First-principles data

compound	space group	experiment	method	bulk modulus [GPa]
GaSb	R-3m, #166	GaSb (zincblende, F-43m): bulk modulus = 56.3 GPa	DFT (PBEsol)	50
SrInBi	P3m1, #156	-	PET-OMat-S (machine-learned potential)	24
Zr2NiAs4	P-4m2, #115	-	DFT (PBEsol)	133
SrAu2	Fd-3m, #227	-	PET-MAD-S 1.6 (machine-learned potential)	68